1. monoclinic Sn4Ni3 (space group C2/m, #12): PBE shortest distance from Sn to its first shell of neighbours 2.555 Å, longest distance from Sn to its first shell of neighbours 2.986 Å
2. monoclinic SnHfSe4 (space group C2/m, #12): PBE+D3(BJ) shortest distance from Sn to its first shell of neighbours 2.697 Å, longest distance from Sn to its first shell of neighbours 2.791 Å
3. Au3CdSn (space group P3m1), +2.4% shear strain between [11-20] and [0001]: PBEsol (remark: doubtful) shortest distance from Sn to its first shell of neighbours 2.760 Å, longest distance from Sn to its first shell of neighbours 3.355 Å
4. monoclinic SnCdO3 (space group C2/m, #12): r²SCAN shortest distance from Sn to its first shell of neighbours 1.998 Å, longest distance from Sn to its first shell of neighbours 2.123 Å